Simulation summary

| Compound | Case | Functional | Remark | Quadrupole coupling C_Q of ¹⁷O [MHz] | Field-gradient asymmetry η |
|---|---|---|---|---|---|
| amorphous InGaZnO4 | O atom (bonded to 2 In, 1 Ga and 1 Zn; 3.57 Å from the defect) at interstitial H (charge +1; as a hydroxyl; nearest metals Ga at 2.4 Å, Ga at 2.7 Å, Zn at 2.7 Å, Ga at 2.8 Å and Ga at 3.2 Å) | DFT-r2SCAN | such values missed their lab check; a learned potential made the glass; includes a lasting rearrangement of the glass | -2.91 | 0.71 |